Calculated properties

Compound & Symmetry & System & Theory & Remark & ΔE$_f$ [eV] \\
\hline
AlGa$_5$N$_6$ & #6 & O$_{i}^{0}$, 24-atom cell, μ$_i$ = μ$_i$(pure element) & HSE06 & doubtful: it includes the strain energy of another functional's geometry & 1.61 \\